First-principles data

Formula & Symmetry & Case & Theory & Remark & Result \\
\hline
Si3Ge2Sn & P3m1, No. 156 & +1% biaxial strain in the (0001) plane & GW (G0W0 from PBE) & - & theoretical energy band gap 0.49 eV \\
GeCrTe3 & - & sheet & rSCAN & - & IP 5.10 eV \\
In4Te3S & Cmmm & - & PET-OMAD-S (machine-learned potential) & - & average volume per atom 29.2 Å3/atom \\
BiSbTe3 & R3m, No. 160 & - & PBE+D3(BJ) & - & C44 36.47 GPa \\
SrInVO4 & I4mm, No. 107 & at 5 GPa & WC & doubtful: the cells may be in different spin or electronic states, so their differences needn't come from the stated change & near-Fermi-level density of states (DOS, window half-width ≈ 0.2 eV) 0.325 states/eV per atom \\
Ga4PAs3 & P3m1, No. 156 & at 6 GPa & GGA-PBE & - & cell length a 3.904 Å; lattice parameter c 12.88 Å; density 5.221 g/cm3; mean NN distance 2.385 Å; shortest Ga nearest-neighbour distance 2.340 Å; maximum first-shell bond length around gallium 2.432 Å \\
Cs2CuInBr6 & I4/mmm, No. 139 & +0.75% biaxial strain in the (110) plane & GGA-PBE & doubtful & mh* (harmonic average over directions) 0.996 m₀ \\
Ir3Ag2Cu & P3m1, No. 156 & - & r2SCAN meta-GGA & - & near-Fermi-level density of states (DOS, window half-width ≈ 0.4 eV) 0.840 states/eV per atom \\